Computed values

[DFT-PBEsol] Bi2TaSbO8 (space group Cm): shortest O–X distance (X in the first shell) = 1.889 Å, longest center-to-vertex distance in the O coordination polyhedron = 2.402 Å
[PBE+SOC] rock-salt PbS, uniaxial strain ε = +2.4% along [001]: min. optical phonon freq. at Γ (imag. as negative) = -57.47 cm⁻¹
[LAK] Ir₃Te₅Se (space group Cm), (010) in-plane biaxial strain of +1.6%: atomic volume = 25.1 Å³/atom
[DFT-PBEsol] Al₆NbTa (space group C2): enthalpy of formation = -0.38 eV/atom
[DFT-PBEsol] Si₄CSn₃ (space group Pm), uniaxial strain ε = +3% along [010]: atomic volume = 21.8 Å³/atom
[optB88-vdW] SnSSe (space group P3m1), cell parameters taken from GeSSe: calculated lowest direct bandgap = 1.306 eV
[TPSS] PtBaGe (space group P6̄m2): calculated E_gap = 0.00 eV
[DFT-PBE] Mg6S5Se (space group P3m1): crystal density = 2.252 g/cc, mean nearest-neighbour distance = 2.474 Å, cell length a = 4.066 Å, cell parameter along the c axis = 19.83 Å, mean distance between the magnesium site and the 4 closest atoms = 2.487 Å
[MACE-MPA-0 (machine-learned potential)] AlGaN₂ (space group Pna2₁): atomic volume = 11.2 Å³/atom
[DFT (LDA)] V₂O₅ (space group Pmmn), +2% [100] uniaxial strain, lateral dimensions fixed: mean nearest-neighbour distance = 1.698 Å, shortest O–X distance (X in the first shell) = 1.592 Å, longest center-to-vertex distance in the O coordination polyhedron = 2.011 Å
[DFT-PBEsol] inverse trirutile WCr₂O₆, AFM, alternating (100) planes: magnetic moment = 0.00 μB/atom
[LAK] Ge3Si (space group P3m1): atomic volume = 23.1 Å³/atom
[DFT-PBE] InTe, sheet, -2% biaxial strain in its plane: min. optical phonon freq. at Γ (imag. as negative) = 31.14 cm⁻¹
[hybrid DFT (HSE06)] Pb₄S₃Se (space group Cmmm), (001) in-plane biaxial strain of +1.5%: calculated E_gap = 0.85 eV
[SevenNet-l3i5 (machine-learned potential)] YScGa4N6 (space group Cm): bulk modulus K = 150 GPa
[DFT-PBE] TaK₂SbO₆ (space group Fm3̄m), pressurized to 9 GPa: crystal density = 6.386 g/cc, mean nearest-neighbour distance = 2.141 Å, mean distance between the potassium site and the 3 closest atoms = 2.799 Å
[GFN1-xTB (tight binding)] ZrS₂, two-dimensional (2D) nanosheet, uniaxial strain εxx = +0.75%, x ∥ shortest lattice vector: strain energy = 0.334 meV/atom, 2D uniaxial stress σ (positive in tension) = 0.343 N/m
[DFT-PBE] AlZr₂N MAX phase, (0001) in-plane biaxial strain of -2%: calculated E_gap = 0.00 eV
[DFT-PBE] Mo₄Se₇S, two-dimensional (2D) nanosheet, +1% equibiaxial in-plane strain: orientationally averaged effective hole mass (harmonic average) = 0.610 m_e
[DFT-PBE] PtP₂ (space group C2/c): enthalpy of formation = -0.59 eV/atom
[DFT-PBE] Ti₃HfSi₄ (space group Pmmm), uniaxial strain ε = -2.25% along [001]: N(E) within ~0.2 eV of EF = 0.530 states/eV per atom
[PET-OMat-S (machine-learned potential)] W₂NbTa (space group C2/m), C2/m ordering, 67% unlike pairs: atomic volume = 17.1 Å³/atom
[MACE-MPA-0 (machine-learned potential)] AlGa₂In₃As₆ (space group Cm): Debye temperature derived from elastic moduli = 246.3 K
[DFT-PBEsol] VIr₃O₆ (space group R3): atomic volume = 10.6 Å³/atom